Q: What does HSE06 give for K3CoRh2Se6 (space group C2/m)?
A: The calculated band gap Eg is 1.75 eV.